{"formula": "L21 YCu2In", "xc": "HISS", "density of states within about 0.2 eV of the Fermi energy [states/eV per atom]": 0.248, "mean magnitude of the group velocity on the Fermi surface [10⁵ m/s]": 8.656}
{"formula": "YScInN3", "sg": "P4/nmm", "case": "neutral Y vacancy, 48-atom cell", "xc": "r2SCAN", "mean outward displacement of first-shell atoms from the defect site [Å]": 0.129, "maximum host-atom displacement [Å]": 0.272}